We ran r2SCAN on Cu2ZrTe3 (space group C2/m) (remark: doubtful: it includes the strain energy of another functional's geometry) and found that its formation enthalpy is -0.60 eV per atom.

We ran SOGGA on Hg2SeS (space group Cm) and found that its formation enthalpy is -0.16 eV per atom.

When Ti2WCu4Al (space group P21/m) is calculated with HSE06 (remark: doubtful: it includes the strain energy of another functional's geometry), the formation enthalpy is 0.01 eV per atom.

We ran r2SCAN on Ta5Mo3 (space group C2/m) and found that its formation enthalpy is -0.15 eV per atom.

We ran optB88-vdW on InGa3 (space group I4/mmm) (remark: doubtful: it includes the strain energy of another functional's geometry) and found that its formation enthalpy is 0.07 eV per atom.

When CaMgAgGaSe4 (space group I-4) is calculated with HSE06, the formation enthalpy is -1.11 eV per atom.

When CsRb2Ag3Sb2 (space group R-3m) is calculated with PBEsol, the formation enthalpy is -0.32 eV per atom.

When SnGeTe2S2 (space group C2) is calculated with LDA, the formation enthalpy is -0.17 eV per atom.

We ran r2SCAN on HfS (space group I4_1md) and found that its formation enthalpy is -1.68 eV per atom.

When Cr3Ru (space group P4/mmm) is calculated with r2SCAN (remark: doubtful), the formation enthalpy is 0.12 eV per atom.

When CoNiSn4 (space group R-3m) is calculated with PBEsol, the formation enthalpy is -0.19 eV per atom.

When MgGeN2 (space group I-42d) is calculated with PBEsol, the formation enthalpy is -0.68 eV per atom.

We ran r2SCAN+SOC on Y6Al2N (space group Fm-3m) (remark: doubtful: it includes the strain energy of another functional's geometry) and found that its formation enthalpy is -0.65 eV per atom.

We ran HSE06 on CoRh2Se2S2 (space group Imma) (remark: doubtful: it includes the strain energy of another functional's geometry) and found that its formation enthalpy is -0.41 eV per atom.

When a sheet of TiMoSe4 (space group Cm) (1 layer) is calculated with LDA, the formation enthalpy is -0.75 eV per atom.

We ran PET-OMat-S (machine-learned potential) on Hf2TeSe (space group Pc) and found that its formation enthalpy is -0.82 eV per atom.

When GdAgGe (space group P-62m) is calculated with HSE06 (remark: doubtful: it includes the strain energy of another functional's geometry), the formation enthalpy is -0.67 eV per atom.

When orthorhombic BiVO4 is calculated with optB88-vdW (remark: doubtful: it includes the strain energy of another functional's geometry), the formation enthalpy is -2.19 eV per atom.

We ran SCAN on Mg2SeIBr (space group C2/m) (remark: doubtful: it includes the strain energy of another functional's geometry) and found that its formation enthalpy is -1.52 eV per atom.

When PtNiGa (space group C2/m) is calculated with MACE-MPA-0 (machine-learned potential), the formation enthalpy is -0.47 eV per atom.

When Ca2Ir4ZnGa3 (space group P-4m2) is calculated with rSCAN (remark: doubtful: it includes the strain energy of another functional's geometry), the formation enthalpy is -0.59 eV per atom.

We ran r2SCAN on HfTi5Ga6 (space group Immm) and found that its formation enthalpy is -0.51 eV per atom.

When Sr2RuCuZn6 (space group C2/m) is calculated with PBEsol, the formation enthalpy is -0.11 eV per atom.

We ran r2SCAN+D3(BJ) on Nb2PdS6 (space group C2/m) and found that its formation enthalpy is -1.04 eV per atom.